First-principles data

HSE06@PBE predicts that monoclinic AgBi₂S₃Cl(010) [P2₁/m] (6.0 Å thin film) has an IP of 6.09 eV.

HSE06 predicts that the (110) surface of MgZn2Te3 [C2221] (17.7 Å film) has an IP of 6.15 eV.

PBEsol gives the (100) surface of RbSrCl2Br [P4/mbm] (11.4 Å film) an IP of 6.61 eV.

rev-vdW-DF2 gives a 2D form of 6H-PbI₂ (number of layers: 1) an IP of 6.51 eV.

LDA gives the (010) surface of RbHg2InTe4 [I222] (13.2 Å film) an IP of 5.63 eV.

r2SCAN gives the (110) surface of Cs2RuCl6 [Fm-3m] (3.6 Å film) an IP of 5.80 eV.

r2SCAN predicts that tetragonal InP(001) [P4₂/mnm] (14.6 Å thin film) has an IP of 5.33 eV. As measured, InP (phase not stated) has an ionisation energy of 5.69 eV (photothreshold).

PBEsol gives monoclinic Mg₂Cr₂O₇(110) [C2/m] (9.9 Å thin film) an IP of 4.87 eV.

HSE06 gives trigonal ordered Cd₀.₇₅Hg₀.₂₅Te(112̄0) [P3m1] (9.2 Å thin film) an IP of 5.79 eV.

r2SCAN+D3(BJ) gives a 2D form of monoclinic Zr₃S₂Se₄ [C2/m] (2-layer) an IP of 6.08 eV.

PBEsol predicts that tetragonal Cs₂Rb₂OAt₂(100) [I4/mmm] (8.5 Å thin film) has an IP of 2.74 eV.

LDA gives the (110) surface of Ge5Te6 [C2/m] (11.6 Å film) an IP of 4.76 eV.

SG4 gives orthorhombic SnZrS₃(010) [Pnma] (7.4 Å thin film) an IP of 5.90 eV.

TM gives tetragonal ordered HgSe₀.₄Te₀.₆(100) [I4̄m2] (9.0 Å thin film) an IP of 5.07 eV.

r2SCAN+D4+SOC predicts that orthorhombic BaZnOS(110) [Pca2₁] (10.2 Å thin film) has an IP of 4.37 eV.

PBEsol gives the (11-20) surface of NiAs-type BaO [P63/mmc] (3.7 Å film) an IP of 2.11 eV. As measured, BaO (Fm-3m) has an ionisation energy of 5 eV (photoemission threshold).

HSE06 gives monoclinic CdSbO₂Cl(010) [P2₁/m] (8.0 Å thin film) an IP of 6.59 eV.

PBEsol gives monoclinic Ca₂HfPbO₆(010) [P2₁/c] (5.8 Å thin film) an IP of 5.58 eV.

HISS gives a 2D form of orthorhombic SiP₂ [Pnma] (number of layers: 1) an IP of 6.44 eV.

PBEsol predicts that the (001) surface of RbTlAu2I4 [I222] (4.3 Å film) has an IP of 5.89 eV.

LDA gives cubic SiN₂(110) [Pa3̄] (9.4 Å thin film) an IP of 5.89 eV.

HSE06 gives tetragonal CaWO₄(100) [I4₁/amd] (7.4 Å thin film) an IP of 8.65 eV.

HSE06 predicts that monoclinic K₂W₂O₇(010) [P2₁/c] (20.6 Å thin film) has an IP of 6.40 eV.

rVV10 gives a 2D form of triclinic NiV₂F₁₂ [P1̄] (2-layer) an IP of 8.19 eV.